DFT results

HISS predicts that ordered AlP0.2Sb0.8 (R3m) has a calculated minimum direct band gap of 1.272 eV and a hole effective mass (harmonic mean over directions) of 0.239 m_e.

DFT-HSE06 predicts that the (100) surface of BaTiNiAs2 (I-4m2) (6.0 Å film) has a calculated electronic band gap of 0.00 eV.